{"compound": "bare Mo(110) versus amorphous Si3N4 with 4.3 NH2 and 4.3 NH per nm²", "system": "initial uptake of MoCl5 after the inhibitor benzenethiol (100 Pa; a full layer wherever it stays), precursor at 10 Pa", "method": "transition-state theory on rev-vdW-DF2//r2SCAN+rVV10 (no better than guessing on published processes)", "remark": "this method missed its lab check on sticking probabilities; first steps on ideal surfaces, not a film's selectivity; one patch of a glass that a learned potential made; the limits are for a further step that takes 1 s or no time; the slab has a lower form; this approach missed its lab check on selectivity; uptake on Mo(110) may be too high; uptake on Si3N4 may be too high", "minimum log10 ratio of the uptake rate on Mo(110) to that on Si3N4 at 550 °C": 11.3, "upper bound for the uptake rate on Mo(110) relative to that on Si3N4, as log10, at 550 °C": 18.8}